Calculated properties

Ag$_2$Ru$_4$TaW (C2/m, No. 12) was studied in r2SCAN+SOC, where its volume per atom equals 15 Å³/atom.

Within PET-OMAD-S (machine-learned potential), ordered CdSe$_{0.6}$Te$_{0.4}$ (C2/m, No. 12) is found to have a volume per atom of 24 Å³/atom.

As$_2$Be$_2$Sr (I4/mmm, No. 139) was studied in HSE06, where its volume per atom equals 18 Å³/atom.

Within vdW-DF-cx, CsH$_2$I$_4$Rb (I422, No. 97) is found to have a volume per atom of 39 Å³/atom.

PbSSeSn (P2/m, No. 10) was studied in r2SCAN, where its volume per atom equals 27 Å³/atom.

Within PBEsol, PtSSi (Pca2$_1$, No. 29) is found to have a volume per atom of 16 Å³/atom.

Within MACE-MPA-0 (machine-learned potential), BaLa$_2$MgO$_5$ (Immm, No. 71) is found to have a volume per atom of 16 Å³/atom.

SiTe$_2$ (I$\bar{4}$2d, No. 122) (-1.6% [001] uniaxial strain) was studied in LDA (remark: doubtful: it relaxed to a cell whose proportions differ from the given one's by over 8%), where its volume per atom equals 31 Å³/atom.